Crystal & Space group & Method & Remark & Highest zone-center phonon [cm⁻¹] \\
\hline
GeAs$_2$S$_2$Te$_2$ & Imm2 & PET-OMat-S (machine-learned potential) & without LO-TO splitting & 322 \\